{"formula": "LiBeP", "sg": "R-3m", "xc": "TASK", "effective mass of electrons [m₀]": 0.31}
{"formula": "Sn₂PtS₄Se₂", "sg": "C2/m", "xc": "r2SCAN+D3(BJ)", "effective mass of electrons [m₀]": 0.35}
{"formula": "HfSi₂GeO₈", "sg": "Cmm2", "xc": "MGGAC", "effective mass of electrons [m₀]": 0.57}
{"formula": "In₃PO₇", "sg": "R3m", "xc": "r2SCAN+rVV10", "effective mass of electrons [m₀]": 0.31}
{"formula": "AlInPSb", "sg": "Cm", "xc": "DFT-PBEsol", "effective mass of electrons [m₀]": 0.09}
{"formula": "Sr4GeTe5", "sg": "I4/mmm", "xc": "DFT-PBEsol", "effective mass of electrons [m₀]": 0.17}
{"formula": "Mg₂Pb₃S₃Se₂", "sg": "R-3m", "xc": "DFT (r2SCAN)", "effective mass of electrons [m₀]": 0.31}
{"formula": "FrAlS₂", "sg": "C2/c", "xc": "DFT-PBEsol", "effective mass of electrons [m₀]": 0.28}
{"formula": "In₄Al₃As₂P₅", "sg": "R3m", "xc": "OFR2", "effective mass of electrons [m₀]": 0.10}
{"formula": "CdSrICl₃", "sg": "R3m", "xc": "optB88-vdW", "effective mass of electrons [m₀]": 0.50}
{"formula": "LuSbI₆", "sg": "C2", "xc": "TM", "effective mass of electrons [m₀]": 1.08}
{"formula": "Mg₂Pb₂SnS₅", "sg": "R3m", "xc": "optB86b-vdW", "effective mass of electrons [m₀]": 0.31}
{"formula": "Sc6GaN7", "sg": "R-3", "xc": "EV93", "effective mass of electrons [m₀]": 0.31}
{"formula": "LaAgOSe", "sg": "P4/nmm", "xc": "r2SCAN+D3(BJ)-ATM", "effective mass of electrons [m₀]": 0.30}
{"formula": "Mg₃STe₂", "sg": "P-3m1", "xc": "DFT (r2SCAN)", "effective mass of electrons [m₀]": 0.27}
{"formula": "CdGa₂GeAs₄", "sg": "I-42m", "xc": "hybrid DFT (HSE06)", "effective mass of electrons [m₀]": 0.04}
{"formula": "SrCaAsBr", "sg": "R3m", "xc": "hybrid DFT (HSE06)", "remark": "doubtful", "effective mass of electrons [m₀]": 0.27}
{"formula": "LaLu5WO12", "sg": "P1", "xc": "DFT (r2SCAN)", "remark": "doubtful", "effective mass of electrons [m₀]": 3.49}
{"formula": "RbSnInBr₂Cl₄", "sg": "C2", "xc": "HISS", "effective mass of electrons [m₀]": 0.92}
{"formula": "Cs₃SO₄H", "sg": "P-43m", "xc": "vdW-DF2", "effective mass of electrons [m₀]": 0.44}
{"formula": "KBaSb", "sg": "F-43m", "xc": "WC", "effective mass of electrons [m₀]": 0.22}
{"formula": "Al₂GaPO₇", "sg": "Cm", "xc": "DFT-PBEsol", "effective mass of electrons [m₀]": 0.42}
{"formula": "Cs₂ThSnS₄", "sg": "P2/m", "xc": "r2SCAN+SOC", "effective mass of electrons [m₀]": 0.67}
{"formula": "HgIn₂Se₂Te₂", "sg": "C2", "xc": "DFT (r2SCAN)", "effective mass of electrons [m₀]": 0.11}